Calculated properties

## La₃NiGa₂ in Pnma, orthorhombic
r²SCAN results
resistivity times mean free path along worst axis: 64.4 ×10⁻¹⁶ Ω m²

## Ni6Ge5 in C2/m
r²SCAN results
resistivity times mean free path along worst axis: 27.4 ×10⁻¹⁶ Ω m²

## ScPd₂Al₃ in P6/mmm, hexagonal
r²SCAN results
resistivity times mean free path along worst axis: 14.6 ×10⁻¹⁶ Ω m²

## Sc8CP3Se4 in R-3m
r²SCAN results
resistivity times mean free path along worst axis: 28.9 ×10⁻¹⁶ Ω m²